Calculated properties

When monoclinic CaN3H13B2 (P2_1/c) is calculated with r2SCAN+rVV10, the elastic constant (C46) is 0.2 GPa.

We ran r2SCAN on MgZr3O (Pm-3m) and found that its elastic constant (C11) is 140 GPa, its elastic constant (C12) is 115 GPa and its elastic constant (C44) is 37.5 GPa.

When Cu2CdSiTeS3 (Cm) is calculated with r2SCAN, the elastic constant (C44) is 38.8 GPa, the elastic constant (C55) is 38.0 GPa, the elastic constant (C66) is 18.1 GPa, the elastic constant (C15) is 0.4 GPa, the elastic constant (C25) is -1.0 GPa and the elastic constant (C35) is 1.5 GPa.

We ran r2SCAN+U on SrNiP2O7 (P21/c) and found that its elastic constant (C11) is 124 GPa, its elastic constant (C12) is 50.8 GPa, its elastic constant (C13) is 45.7 GPa, its elastic constant (C22) is 159 GPa, its elastic constant (C23) is 40.4 GPa and its elastic constant (C33) is 110 GPa.

We ran r2SCAN on rhombohedral AlGaP2 (R3m) and found that its elastic constant (C11) is 171 GPa, its elastic constant (C12) is 53.1 GPa, its elastic constant (C13) is 42.6 GPa, its elastic constant (C33) is 182 GPa, its elastic constant (C44) is 48.1 GPa and its elastic constant (C14) is -14.8 GPa.

When monoclinic Sn2ZnBa2 (C2/m) is calculated with r2SCAN, the elastic constant (C46) is -2.5 GPa.

We ran r2SCAN on cubic IrRuZrMg (F-43m) and found that its elastic constant (C11) is 284 GPa, its elastic constant (C12) is 125 GPa and its elastic constant (C44) is 81.6 GPa.

When La4N3F (Cmmm) is calculated with r2SCAN, the elastic constant (C11) is 192 GPa, the elastic constant (C12) is 62.1 GPa, the elastic constant (C13) is 86.5 GPa, the elastic constant (C22) is 230 GPa, the elastic constant (C23) is 66.8 GPa and the elastic constant (C33) is 199 GPa.

When monoclinic C12H8O2 (P2_1/c) is calculated with r2SCAN+rVV10, the elastic constant (C46) is 1.9 GPa.

When orthorhombic Pt6MoTa (Pmm2) is calculated with r2SCAN, the elastic constant (C11) is 461 GPa, the elastic constant (C12) is 179 GPa, the elastic constant (C13) is 210 GPa, the elastic constant (C22) is 493 GPa, the elastic constant (C23) is 198 GPa and the elastic constant (C33) is 452 GPa.

When cubic HfRaS3 (Pm-3m) is calculated with r2SCAN+rVV10, the elastic constant (C11) is 169 GPa, the elastic constant (C12) is 41.2 GPa and the elastic constant (C44) is 43.2 GPa.

We ran r2SCAN on orthorhombic CoVTi (Cmcm) and found that its elastic constant (C11) is 299 GPa, its elastic constant (C12) is 101 GPa, its elastic constant (C13) is 117 GPa, its elastic constant (C22) is 287 GPa, its elastic constant (C23) is 112 GPa and its elastic constant (C33) is 286 GPa.